{"formula": "(112) orthorhombic YThCrCoSi4 surface", "sg": "#59", "xc": "r²SCAN", "surface formation energy [J/m²]": 1.52}
{"formula": "Nd2NiHfAs2F4", "sg": "P3m1", "case": "(10-12) surface, no spin", "xc": "r²SCAN", "remark": "may be polar", "surface formation energy [J/m²]": 1.39}
{"formula": "(101) orthorhombic WNiBe surface", "sg": "#62", "case": "NSP calculation", "xc": "r²SCAN", "surface formation energy [J/m²]": 3.38}
{"formula": "(0001) rhombohedral magnesium aluminate surface", "sg": "#166", "xc": "r²SCAN", "surface formation energy [J/m²]": 0.11, "measured": "MgAl2O4 (spinel, Fd-3m): mean surface energy 1.8 J/m² (surface enthalpy, derived indirectly, oxide melt solution calorimetry)"}
{"formula": "(01-11) trigonal Th2COTe surface", "sg": "#156", "xc": "r²SCAN+rVV10", "remark": "may be polar", "surface formation energy [J/m²]": 1.02}
{"formula": "(11-20) hexagonal FeGa2Al6 surface", "sg": "#189", "xc": "r²SCAN", "surface formation energy [J/m²]": 1.12}
{"formula": "Ti2TaC3", "sg": "Pnma", "case": "(102) surface", "xc": "r²SCAN", "surface formation energy [J/m²]": 2.00}
{"formula": "(010) monoclinic BePdF6 surface", "sg": "#14", "xc": "r²SCAN", "surface formation energy [J/m²]": 0.35}
{"formula": "(101) orthorhombic Ca3LaNi2Co2N4 surface", "sg": "#35", "xc": "r²SCAN", "surface formation energy [J/m²]": 1.41}
{"formula": "NaSbF6", "sg": "R-3", "case": "(01-12) surface", "xc": "r²SCAN", "surface formation energy [J/m²]": 0.15}
{"formula": "(1-11) triclinic CsZn4Fe5S12 surface", "sg": "#1", "xc": "r²SCAN", "surface formation energy [J/m²]": 0.55}
{"formula": "(10-13) trigonal GaSn2Sb surface", "sg": "#156", "xc": "r²SCAN+rVV10", "surface formation energy [J/m²]": 0.70}
{"formula": "(210) orthorhombic ZrNbSi surface", "sg": "#62", "xc": "r²SCAN", "surface formation energy [J/m²]": 2.13}
{"formula": "(130) orthorhombic Zr3O surface", "sg": "#65", "xc": "r²SCAN", "surface formation energy [J/m²]": 1.91}
{"formula": "(021) orthorhombic CuNiO2 surface", "sg": "#63", "xc": "r²SCAN+U", "surface formation energy [J/m²]": 1.10}
{"formula": "(111) cubic NbMn6AlC2 surface", "sg": "#225", "xc": "r²SCAN", "surface formation energy [J/m²]": 2.15}
{"formula": "(111) cubic Nb12MnIr3 surface", "sg": "#202", "xc": "r²SCAN", "surface formation energy [J/m²]": 2.71}
{"formula": "Sr7Sc6ZrO18", "sg": "R-3", "case": "(3-2-12) surface", "xc": "r²SCAN", "surface formation energy [J/m²]": 1.16}
{"formula": "(010) orthorhombic Nd6Fe2Ga surface", "sg": "#71", "xc": "r²SCAN", "surface formation energy [J/m²]": 0.97}
{"formula": "(010) orthorhombic RbK2LiGe2Si2 surface", "sg": "#62", "xc": "r²SCAN", "surface formation energy [J/m²]": 0.34}
{"formula": "(12-32) rhombohedral CaGaBr3 surface", "sg": "#167", "xc": "r²SCAN", "remark": "perhaps lowered by a distortion", "surface formation energy [J/m²]": 0.15}
{"formula": "Li6Fe5CoAs6", "sg": "C222", "case": "(001) surface", "xc": "r²SCAN", "surface formation energy [J/m²]": 0.37}
{"formula": "(100) tetragonal Li3In3Sn5 surface", "sg": "#111", "xc": "r²SCAN+rVV10", "surface formation energy [J/m²]": 0.65}
{"formula": "(01-15) rhombohedral Mn2FeOsO6 surface", "sg": "#146", "xc": "r²SCAN+U", "remark": "may be polar", "surface formation energy [J/m²]": 1.21}
{"formula": "(101) orthorhombic Cs4CuAu3Ge4S16 surface", "sg": "#65", "xc": "r²SCAN", "surface formation energy [J/m²]": 0.27}
{"formula": "(111) orthorhombic Ti4CrMnInSb surface", "sg": "#25", "xc": "r²SCAN", "surface formation energy [J/m²]": 1.51}
{"formula": "Rb6Co2O7", "sg": "P21/c", "case": "(10-2) surface", "xc": "r²SCAN", "surface formation energy [J/m²]": 0.30}
{"formula": "Zr3FeCo8Al4", "sg": "Pm-3m", "case": "(211) surface", "xc": "r²SCAN", "surface formation energy [J/m²]": 2.48}
{"formula": "(332) tetragonal Co2Be surface", "sg": "#140", "xc": "GGA-PBEsol", "surface formation energy [J/m²]": 2.89}
{"formula": "(10-10) hexagonal Ti3W2B4C3 surface", "sg": "#187", "xc": "r²SCAN", "surface formation energy [J/m²]": 2.90}
{"formula": "RbK2I2", "sg": "P4/nmm", "case": "(001) surface", "xc": "r²SCAN+rVV10", "surface formation energy [J/m²]": 0.09}
{"formula": "(111) orthorhombic nickel sulfate surface", "sg": "#62", "xc": "r²SCAN+U", "surface formation energy [J/m²]": 0.73}